{"formula": "InRhVO6", "sg": "Pc", "xc": "DFT-r2SCAN", "V/N [Å^3/atom]": 10.8}
{"formula": "AgInS2 (silver indium sulfide)", "sg": "Fd-3m", "xc": "DFT-HSE06", "computed band gap [eV]": 0.79, "experimental value": "AgInS2 (phase not stated): band gap = 1.9 eV"}
{"formula": "HB3O5(110)", "sg": "P21", "xc": "DFT-r2SCAN", "γ_surf [J m-2]": 0.53}
{"formula": "HfO2 (hafnium oxide)", "sg": "P21/m", "xc": "DFT-r2SCAN", "density ρ [g/cm³]": 10.06, "cohesive energy per atom [eV per atom]": 7.79, "experimental value": "HfO2 (monoclinic, P21/c): cohesive energy = 7.81 eV per atom (atomization enthalpy at 298 K, thermochemical cycle); HfO2 (tetragonal, P42/nmc): density = 10010 kg/m³"}
{"formula": "Fe2MoO6", "sg": "Pbcn", "xc": "r²SCAN+U", "largest atom-resolved magnetic moment [Bohr magnetons]": 3.79, "magnetization [T]": 0.00, "min(E_non-FM) − E_FM [meV per magnetic atom]": -221}
{"formula": "Fe21Ga7O40", "sg": "C2", "xc": "r²SCAN+U", "net magnetization [μB per atom]": 1.04}
{"formula": "Ni2AlZr2N5", "sg": "Pc", "xc": "DFT-r2SCAN", "density ρ [g/cm³]": 6.02, "energy relative to competing phases [meV atom⁻¹]": 125, "cohesive energy per atom [eV per atom]": 5.87}
{"formula": "Ni2BO4", "sg": "Pnma", "case": "double counting: following, bands: pbesol, kelvin: 600", "xc": "PBEsol+DMFT at 600 K", "magnetic-ion contribution to the states at the poorer edge of that gap [%]": 45}
{"formula": "BaIn2", "sg": "Imma", "xc": "DFT-r2SCAN", "V/N [Å^3/atom]": 32.6}
{"formula": "Mn3C2N", "sg": "P-6m2", "xc": "DFT-r2SCAN", "V/N [Å^3/atom]": 8.3}
{"formula": "CuPdO2", "sg": "Pmna", "xc": "r²SCAN+U+rVV10", "net magnetization [μB per atom]": 0.00}
{"formula": "Na3TbHfO5", "sg": "Fddd", "xc": "DFT-r2SCAN", "E_f [eV per atom]": -2.91}
{"formula": "CuVO2", "sg": "C2/m", "xc": "r²SCAN+U", "V/N [Å^3/atom]": 11.3}
{"formula": "Co3ZrO5", "sg": "P21/m", "xc": "r²SCAN+U", "density ρ [g/cm³]": 6.27, "energy relative to competing phases [meV atom⁻¹]": 79}
{"formula": "MnFe(110)", "sg": "P4/nmm", "xc": "DFT-r2SCAN", "E_vac − E_F [eV]": 4.55}
{"formula": "Mg2ZrCr", "sg": "P4/nmm", "xc": "DFT-r2SCAN", "E_f [eV per atom]": 0.01}
{"formula": "La2FeTiSiN3", "sg": "P4/nmm", "case": "non-spin-polarized", "xc": "DFT-r2SCAN", "V/N [Å^3/atom]": 15.5}
{"formula": "ReN (rhenium mononitride)", "sg": "P63/mmc", "xc": "DFT-r2SCAN", "G-modulus [GPa]": 207, "modulus of elasticity in tension [GPa]": 529}
{"formula": "CdInBiTe", "sg": "P2/m", "xc": "r²SCAN+rVV10", "V/N [Å^3/atom]": 35.0}
{"formula": "AgHg6InSi4O4F24", "sg": "C2", "xc": "DFT-HSE06", "bandgap calculated with spin–orbit coupling (SOC) [eV]": 1.04}
{"formula": "AuSe3", "sg": "P2/c", "xc": "optB86b-vdW", "density ρ [g/cm³]": 7.59, "energy relative to competing phases [meV atom⁻¹]": 1, "electronic density of states at the Fermi level N(E_F) [per eV per atom]": 0.07}
{"formula": "La2CoSb3", "sg": "P-1", "xc": "r²SCAN+rVV10", "remark": "the magnetic order is undecided", "net magnetization [μB per atom]": 0.30}
{"formula": "ZrMo2O5", "sg": "Cmcm", "xc": "DFT-r2SCAN", "E_f [eV per atom]": -2.38}
{"formula": "rocksalt scandium antimonide", "xc": "DFT-r2SCAN", "net magnetization [μB per atom]": 0.00}
{"formula": "Na2HgZnAs2", "sg": "P21/m", "xc": "r²SCAN+rVV10", "density ρ [g/cm³]": 6.14, "energy relative to competing phases [meV atom⁻¹]": 11, "cohesive energy per atom [eV per atom]": 2.23, "electronic density of states at the Fermi level N(E_F) [per eV per atom]": 0.00}
{"formula": "La4Cu3FeO12", "sg": "R-3", "xc": "r²SCAN+U", "V/N [Å^3/atom]": 11.7}
{"formula": "Ni3AlO6", "sg": "R3", "xc": "DFT-r2SCAN", "E_f [eV per atom]": -1.59}
{"formula": "Rb8C2I3Br3", "sg": "R-3m", "case": "(01-11) surface", "xc": "DFT-r2SCAN", "γ_surf [J m-2]": 0.17}
{"formula": "CuGa2Si2N5", "sg": "C2", "xc": "DFT-r2SCAN", "E_f [eV per atom]": -0.76}
{"formula": "Mg3IrO5", "sg": "C2/m", "xc": "DFT-r2SCAN", "largest atom-resolved magnetic moment [Bohr magnetons]": 0.46, "magnetization [T]": 0.00, "min(E_non-FM) − E_FM [meV per magnetic atom]": -9}
{"formula": "Li2Se (lithium selenide)", "sg": "I41md", "xc": "DFT-HSE06", "computed band gap [eV]": 2.65}
{"formula": "MgBe8P6", "sg": "P2/m", "xc": "DFT-r2SCAN", "V/N [Å^3/atom]": 13.6}